Simulation summary

NbW2SnSi5 in Cm by PET-OMat-S (machine-learned potential) -> Hill shear modulus 126.5 GPa, polycrystalline Young's modulus (Hill) 307.2 GPa, ν_VRH 0.215, aggregate compressional wave velocity V_P 6.289 km s⁻¹, v_t (polycrystal) 3.790 km s⁻¹, Debye temperature from elastic constants 505.0 K
YSc3GaN5 in Cm by PET-OMAD-S (machine-learned potential) -> Hill shear modulus 104.4 GPa, polycrystalline Young's modulus (Hill) 261.2 GPa